Computed values

Q: What does r²SCAN give for LiSrLa2AsS3 (No. 31)?
A: The energy above competing phases is 98 meV/atom.

Q: What does r2SCAN+U+rVV10 give for chromium titanium oxide (CrTiO3) (No. 9) (remark: the magnetic order is undecided)?
A: The net magnetic moment is 0.40 μB/atom.

Q: What does r²SCAN give for LiBrF6 (No. 225)?
A: The bulk modulus is 31 GPa.

Task: estimate the HSE result for MnFeScO4 (Imma).
Answer: formation energy -2.50 eV/atom